4H-SiC, nickel interstitial (Ni(i)), 4H polytype, neutral charge state, defect concentration 1 × 10²⁰ cm⁻³, directionally averaged; HSE06 (partly with r2SCAN force constants) + T-matrix and Boltzmann transport (remark: the same calculation in r2SCAN missed its lab check; from a small supercell, whose images affect the defect strongly); κ_ph at T = 200 K 327 W/mK; κ_ph at T = 400 K 152 W/mK; κ_ph at T = 600 K 103 W/mK
diamond (C), substitutional vanadium atom, charge state -1, 2 unpaired electrons, free-carrier scattering neglected, defect concentration 1 × 10²⁰ cm⁻³; r2SCAN + T-matrix and Boltzmann transport (remark: this method missed its lab check on dopants that give free carriers; leaves out scattering by the defect's spin or reorientation); κ_ph at T = 200 K 930 W/mK; κ_ph at T = 400 K 471 W/mK; κ_ph at T = 600 K 406 W/mK